Calculated properties

| Formula | Symmetry | System | Functional | Average DOS within approximately ±0.2 eV of the Fermi level [states/eV per atom] |
|---|---|---|---|---|
| monoclinic Ag<sub>3</sub>Pt (010) surface | C2/m | 7.1 Å film | DFT (LDA) | 0.298 |
| PdPt<sub>8</sub> | - | (110) surface slab, about 12 Å thick ({100} on the underlying cubic axes) | DFT-PBEsol | 1.841 |